First-principles data

compound & case & theory & remark & ¹⁷O quadrupolar coupling constant C_Q [MHz] \\
\hline
amorphous indium gallium zinc oxide with an atomic ratio of In:Ga:Zn = 2:1:2 & O atom (bonded to 2 In and 1 Ga; 2.67 Å from the defect) at an O vacancy (charge +2; the missing O was bonded to 2 In, 1 Ga and 1 Zn; nearest metals Zn at 1.9 Å, Ga at 2.0 Å, In at 2.4 Å, In at 2.6 Å and Ga at 3.3 Å) & HSE06 on r2SCAN geometries & such values missed their lab check; a learned potential made the glass & 7.13 \\